{"formula": "rock-salt zirconium nitride", "xc": "GGA-PBEsol", "remark": "doubtful", "mean Fermi velocity [10⁵ m/s]": 10.30}
{"formula": "CdZnMnO4", "sg": "P4122", "xc": "PBE+U", "volume [Å³ per atom]": 12.0}
{"formula": "Hf2ZrTiO8", "sg": "P2", "case": "+1.6% uniaxial strain along [001]", "xc": "GGA-PBEsol", "mean electron mass [electron masses]": 0.85}
{"formula": "Ba3Ti2SnO9", "sg": "Pmm2", "case": "+1.5% uniaxial strain along [010]", "xc": "GGA-PBEsol", "energy relative to the unstrained cell [meV/atom]": 2.022, "uniaxial stress, positive in tension [GPa]": 3.387}